Simulation summary

AuCu7GdLa23O48 [P1, No. 1] | r2SCAN+U | theoretical density: 6.64 g/cm³ | formation energy with respect to competing phases: 10 meV/atom
InGa3Sb3As [P3m1] | r2SCAN+rVV10 | theoretical density: 5.60 g/cm³ | formation energy with respect to competing phases: 28 meV/atom | E_coh: 3.13 eV atom⁻¹
CaPd9Hg2 [Fmmm] | r2SCAN | theoretical density: 11.78 g/cm³ | formation energy with respect to competing phases: 29 meV/atom | E_coh: 3.60 eV atom⁻¹ | density of states at the Fermi level: 0.47 per eV per atom
Cd2Ca3O5 [R-3m, No. 166] | r2SCAN+rVV10 | theoretical density: 5.32 g/cm³ | formation energy with respect to competing phases: 2 meV/atom | E_coh: 4.86 eV atom⁻¹
Co3SeS5 [P21] | r2SCAN | theoretical density: 5.22 g/cm³ | formation energy with respect to competing phases: 26 meV/atom | E_coh: 3.91 eV atom⁻¹ | density of states at the Fermi level: 0.28 per eV per atom
V7Te10 [P-1] | r2SCAN+rVV10 | theoretical density: 6.48 g/cm³ | formation energy with respect to competing phases: 13 meV/atom | E_coh: 4.08 eV atom⁻¹ | density of states at the Fermi level: 0.40 per eV per atom
CsSeS [P-1] | r2SCAN+rVV10 | theoretical density: 3.89 g/cm³ | E_coh: 3.02 eV atom⁻¹
Zr2Hf5CsN8 [R-3m, No. 166] | r2SCAN | theoretical density: 10.49 g/cm³ | formation energy with respect to competing phases: 64 meV/atom | E_coh: 6.88 eV atom⁻¹ | density of states at the Fermi level: 0.25 per eV per atom